Formula  Symmetry  Functional  Result
IrAsSe  No. 31  r²SCAN with spin-orbit coupling  r²SCAN single-axis weight of the spin polarisation at the bottom of the conduction band 100 %; spin splitting at the bottom of the conduction band with the r2SCAN meta-GGA 151 meV; VB-edge spin splitting Δ_v from r2SCAN 7 meV; valley splitting Δ_v of the valence band edge at the r²SCAN level 0.000 meV
TlPb2Se2F  P3m1  r²SCAN with spin-orbit coupling  r²SCAN single-axis weight of the spin polarisation at the bottom of the conduction band 86 %; spin splitting at the bottom of the conduction band with the r2SCAN meta-GGA 31 meV; r2SCAN share of the spin texture along one axis near the VBM 50 %; VB-edge spin splitting Δ_v from r2SCAN 112 meV; α_R (CBM, r2SCAN) 0.50 eV Å
Li2LuSbS4  C2  r²SCAN with spin-orbit coupling  r²SCAN single-axis weight of the spin polarisation at the bottom of the conduction band 100 %; spin splitting at the bottom of the conduction band with the r2SCAN meta-GGA 258 meV; r2SCAN share of the spin texture along one axis near the VBM 96 %; VB-edge spin splitting Δ_v from r2SCAN 71 meV; linear spin-splitting coefficient at the conduction band minimum (r2SCAN) 3.08 eV Å
In3NbTe4  I-43m  r²SCAN with spin-orbit coupling  r²SCAN single-axis weight of the spin polarisation at the bottom of the conduction band 100 %; spin splitting at the bottom of the conduction band with the r2SCAN meta-GGA 46 meV; r2SCAN share of the spin texture along one axis near the VBM 100 %; VB-edge spin splitting Δ_v from r2SCAN 18 meV; linear spin-splitting coefficient at the conduction band minimum (r2SCAN) 0.65 eV Å
Hf₂PbO₅  No. 38  r²SCAN with spin-orbit coupling  r²SCAN single-axis weight of the spin polarisation at the bottom of the conduction band 97 %; spin splitting at the bottom of the conduction band with the r2SCAN meta-GGA 26 meV; r2SCAN share of the spin texture along one axis near the VBM 96 %; VB-edge spin splitting Δ_v from r2SCAN 22 meV; α_R (CBM, r2SCAN) 0.55 eV Å
In₂Hg₃Se₆  No. 8  r²SCAN with spin-orbit coupling  r²SCAN single-axis weight of the spin polarisation at the bottom of the conduction band 75 %; spin splitting at the bottom of the conduction band with the r2SCAN meta-GGA 0.000 meV; r2SCAN share of the spin texture along one axis near the VBM 98 %; VB-edge spin splitting Δ_v from r2SCAN 2 meV; α_R (CBM, r2SCAN) 0.11 eV Å
SnTlF₃  No. 160  r²SCAN with spin-orbit coupling  r²SCAN single-axis weight of the spin polarisation at the bottom of the conduction band 100 %; spin splitting at the bottom of the conduction band with the r2SCAN meta-GGA 134 meV; r2SCAN share of the spin texture along one axis near the VBM 50 %; VB-edge spin splitting Δ_v from r2SCAN 5 meV; α_R (CBM, r2SCAN) 0.85 eV Å
HgCuBiS₃  No. 7  r²SCAN with spin-orbit coupling  r²SCAN single-axis weight of the spin polarisation at the bottom of the conduction band 66 %; spin splitting at the bottom of the conduction band with the r2SCAN meta-GGA 69 meV; r2SCAN share of the spin texture along one axis near the VBM 85 %; VB-edge spin splitting Δ_v from r2SCAN 19 meV; spin-orbit split-off energy Δ_SO (r2SCAN) 0.185 eV
RbHf2AsS3  Pm  r²SCAN with spin-orbit coupling  r²SCAN single-axis weight of the spin polarisation at the bottom of the conduction band 100 %; valley splitting Δ_v of the valence band edge at the r²SCAN level 0.000 meV
ZnCuTeI  No. 156  r²SCAN with spin-orbit coupling  r²SCAN single-axis weight of the spin polarisation at the bottom of the conduction band 50 %; spin splitting at the bottom of the conduction band with the r2SCAN meta-GGA 0.000 meV; VB-edge spin splitting Δ_v from r2SCAN 1 meV; spin-orbit split-off energy Δ_SO (r2SCAN) 0.465 eV; linear spin-splitting coefficient at the conduction band minimum (r2SCAN) 0.25 eV Å
TlHgInTe4  I-4  r²SCAN with spin-orbit coupling  r²SCAN single-axis weight of the spin polarisation at the bottom of the conduction band 50 %; overall single-axis fraction of the CBM spin texture (r2SCAN) 50 %; valley splitting Δ_v of the valence band edge at the r²SCAN level 0.000 meV
InTe  R3m  r²SCAN with spin-orbit coupling  r²SCAN single-axis weight of the spin polarisation at the bottom of the conduction band 100 %; spin splitting at the bottom of the conduction band with the r2SCAN meta-GGA 26 meV; r2SCAN share of the spin texture along one axis near the VBM 50 %; VB-edge spin splitting Δ_v from r2SCAN 3 meV; α_R (CBM, r2SCAN) 0.68 eV Å
NbTl₃Te₄  No. 217  r²SCAN with spin-orbit coupling  r²SCAN single-axis weight of the spin polarisation at the bottom of the conduction band 100 %; valley splitting Δ_v of the valence band edge at the r²SCAN level 0.000 meV
ZnIn2Te4  I-4  r²SCAN with spin-orbit coupling  r²SCAN single-axis weight of the spin polarisation at the bottom of the conduction band 50 %; spin splitting at the bottom of the conduction band with the r2SCAN meta-GGA 2 meV; VB-edge spin splitting Δ_v from r2SCAN 2 meV; spin-orbit split-off energy Δ_SO (r2SCAN) 0.808 eV; α_R (CBM, r2SCAN) 0.28 eV Å
HgSbF3  R3m  r²SCAN with spin-orbit coupling  r²SCAN single-axis weight of the spin polarisation at the bottom of the conduction band 100 %; spin splitting at the bottom of the conduction band with the r2SCAN meta-GGA 49 meV; VB-edge spin splitting Δ_v from r2SCAN 0.000 meV; α_R (CBM, r2SCAN) 0.58 eV Å; valence-band-edge Rashba constant calculated with r²SCAN 0.01 eV Å
Pb3InS3I  P3m1  r²SCAN with spin-orbit coupling  r²SCAN single-axis weight of the spin polarisation at the bottom of the conduction band 100 %; spin splitting at the bottom of the conduction band with the r2SCAN meta-GGA 174 meV; r2SCAN share of the spin texture along one axis near the VBM 50 %; VB-edge spin splitting Δ_v from r2SCAN 20 meV; α_R (CBM, r2SCAN) 2.04 eV Å